{"formula": "F6MnTh", "sg": "#65", "xc": "HSE", "calculated least direct gap [eV]": 7.43}
{"formula": "Co2S6Ta9", "sg": "#189", "xc": "r²SCAN", "formation energy [eV/atom]": -0.83}